NbSiC2 in P3m1 | MACE-MPA-0 (machine-learned potential) | heat of formation 0.00 eV per atom
In5N3As2 in I-4m2 | SCAN | heat of formation 0.01 eV per atom
PbHfO3 (lead hafnium oxide) in Amm2 | MACE-MPA-0 (machine-learned potential) | heat of formation -2.73 eV per atom
Al3P2As in P3m1 | revTPSS | heat of formation -0.54 eV per atom
Ga4AlN5 in R-3m | optB88-vdW (remark: doubtful: it includes the strain energy of another functional's geometry) | heat of formation -0.50 eV per atom
MnZnTe2 in R3m | DFT-PBE (remark: not the ground state; doubtful: it includes the strain energy of another functional's geometry) | heat of formation -0.24 eV per atom
PdPt3 in Fm-3m | DFT-PBE (remark: doubtful: it includes the strain energy of another functional's geometry) | heat of formation 0.09 eV per atom
ZrNbSiGe in Pmmm | DFT-PBEsol | heat of formation -0.47 eV per atom
ZrTi2N3 in P-3m1 | DFT-PBEsol | heat of formation -1.92 eV per atom
MgPbSn2O6 in R3 | DFT-PBEsol (remark: doubtful: it includes the strain energy of another functional's geometry) | heat of formation -1.78 eV per atom
CaCu5-type YCu5 | RPBE | heat of formation -0.19 eV per atom
La4N2O3 in Pnnm | DFT-PBE | heat of formation -2.43 eV per atom
Au2O3 (digold trioxide) in Fdd2 | DFT (LDA) (remark: doubtful: it includes the strain energy of another functional's geometry) | heat of formation -0.30 eV per atom; vs measured: formation enthalpy = -3 kcal/mol
AgTe in F-43m | PET-OMat-S (machine-learned potential) | heat of formation 0.04 eV per atom
RbVMnO6 in Imma | DFT (r2SCAN) (remark: doubtful: it includes the strain energy of another functional's geometry) | heat of formation -1.78 eV per atom
AgBiO2 in C2/m | DFT-PBE (remark: doubtful: it includes the strain energy of another functional's geometry) | heat of formation -0.72 eV per atom